Calculated properties

Crystal & Symmetry & System & Method & Remark & Result \\
\hline
epsilon-tantalum nitride & P-62m & - & SG4 & - & DOS within ~0.2 eV of E_F 0.095 states/eV per atom \\
cubic Pd3 Zn1 & Pm-3m & +1.5% biaxial strain in the (001) plane, other dimensions held & DFT (PBEsol) & - & DOS within ~0.2 eV of E_F 1.057 states/eV per atom; mean magnitude of the group velocity on the Fermi surface 3.507 10⁵ m/s; energy relative to the unstrained structure 7.365 meV per atom; average in-plane stress (σ_xx + σ_yy)/2 (tensile > 0) 5.228 GPa \\
Mg4LaY & F-43m & - & r2SCAN+SOC & - & DOS within ~0.2 eV of E_F 0.896 states/eV per atom \\
trigonal C3 Nb4 V2 & P31m & - & r2SCAN meta-GGA & - & DOS within ~0.2 eV of E_F 0.400 states/eV per atom \\
cubic Ni1 Pt2 Ru1 & Fm-3m & - & DFT (PBEsol) & - & DOS within ~0.2 eV of E_F 1.299 states/eV per atom; mean magnitude of the group velocity on the Fermi surface 2.627 10⁵ m/s; spin polarization near the Fermi level -18.32 %; largest on-site spin moment 1.143 μ_B \\
hexagonal Ag1 Ba1 Sn1 & P-6m2 & - & DFT-LDA & doubtful & DOS within ~0.2 eV of E_F 0.372 states/eV per atom \\
hexagonal Mo3 N4 Ti1 & P-6m2 & - & HSE06 hybrid DFT & - & DOS within ~0.2 eV of E_F 0.317 states/eV per atom \\
orthorhombic Al1 Zn1 Zr2 & Pmmm & - & r2SCAN meta-GGA & - & DOS within ~0.2 eV of E_F 0.676 states/eV per atom; mean magnitude of the group velocity on the Fermi surface 3.430 10⁵ m/s; ħω_p (directional average) 3.839 eV; direction-averaged ρλ 14.50 10⁻¹⁶ Ω m² \\
InCu2SiS4 & I-42m & - & TM & - & DOS within ~0.2 eV of E_F 0.247 states/eV per atom \\
diyttrium carbide electride & - & +1.6% biaxial strain in the (0001) plane, other dimensions held & DFT (PBEsol) & - & DOS within ~0.2 eV of E_F 0.971 states/eV per atom; mean magnitude of the group velocity on the Fermi surface 2.133 10⁵ m/s; energy relative to the unstrained structure 6.883 meV per atom; average in-plane stress (σ_xx + σ_yy)/2 (tensile > 0) 2.964 GPa \\
tetragonal B4 N5 Sc1 & I-4m2 & - & DFT (PBEsol) & - & DOS within ~0.2 eV of E_F 0.217 states/eV per atom \\
trigonal La2 Rh1 & P-3m1 & - & SOGGA & - & DOS within ~0.2 eV of E_F 1.025 states/eV per atom; mean magnitude of the group velocity on the Fermi surface 3.524 10⁵ m/s; ħω_p (directional average) 3.661 eV; basal-plane Drude plasma energy ħω_p 3.649 eV; ω_p ∥ c 3.683 eV; direction-averaged ρλ 15.34 10⁻¹⁶ Ω m² \\
hexagonal titanium arsenide (TiAs) & P63/mmc & - & r2SCAN-L & - & DOS within ~0.2 eV of E_F 0.512 states/eV per atom \\
tetragonal Co1 Ta3 W2 & P4/mmm & on the lattice of Ta3W2Mo & DFT-LDA & - & DOS within ~0.2 eV of E_F 0.894 states/eV per atom \\
NiCuGaAl & F-43m & - & optB88-vdW & - & DOS within ~0.2 eV of E_F 0.233 states/eV per atom; mean magnitude of the group velocity on the Fermi surface 10.64 10⁵ m/s \\
orthorhombic Hg1 O6 Pd3 & Cmmm & on the lattice of Pd3ZnO6 & DFT (PBEsol) & - & DOS within ~0.2 eV of E_F 0.204 states/eV per atom \\
NbIr3 & Pm-3m & +3% uniaxial strain along [110], other dimensions held & DFT (PBEsol) & - & DOS within ~0.2 eV of E_F 0.417 states/eV per atom; mean magnitude of the group velocity on the Fermi surface 5.869 10⁵ m/s; energy relative to the unstrained structure 25.09 meV per atom; uniaxial stress (tension positive) 17.46 GPa \\
hexagonal C2 Lu4 P1 Sn1 & P-6m2 & - & WC & - & DOS within ~0.2 eV of E_F 0.259 states/eV per atom \\
La2Rh4NiPdB2 & I4/mmm & -3% uniaxial strain along [001] & r2SCAN+rVV10+SOC & - & DOS within ~0.2 eV of E_F 0.130 states/eV per atom; energy relative to the unstrained structure 10.10 meV per atom; uniaxial stress (tension positive) -7.272 GPa \\
CuSc2O & R3m & -3% biaxial strain in the (0001) plane & r2SCAN+rVV10 & - & DOS within ~0.2 eV of E_F 0.718 states/eV per atom; mean magnitude of the group velocity on the Fermi surface 2.334 10⁵ m/s; energy relative to the unstrained structure 18.68 meV per atom; average in-plane stress (σ_xx + σ_yy)/2 (tensile > 0) -7.165 GPa \\
orthorhombic Ba1 Cd1 In1 Pt2 & F222 & - & HSEsol & - & DOS within ~0.2 eV of E_F 0.384 states/eV per atom \\
CaPt3B2 & P6/mmm & - & DFT (PBEsol) & - & DOS within ~0.2 eV of E_F 0.285 states/eV per atom; VRH shear modulus G 102.4 GPa; isotropic Young's modulus in the Voigt–Reuss–Hill (VRH) scheme 264.0 GPa; C11 355.9 GPa; C12 129.8 GPa; C13 141.0 GPa \\
orthorhombic Cu1 Ta1 & Pmmn & - & rSCAN & - & DOS within ~0.2 eV of E_F 0.431 states/eV per atom; mean magnitude of the group velocity on the Fermi surface 4.652 10⁵ m/s \\
tetragonal ordered CuS0.5Te0.5 & P-4m2 & +2.4% biaxial strain in the (100) plane, other dimensions held & DFT-LDA & - & DOS within ~0.2 eV of E_F 0.680 states/eV per atom; mean magnitude of the group velocity on the Fermi surface 4.377 10⁵ m/s; energy relative to the unstrained structure 13.91 meV per atom; average in-plane stress (σ_xx + σ_yy)/2 (tensile > 0) 4.159 GPa \\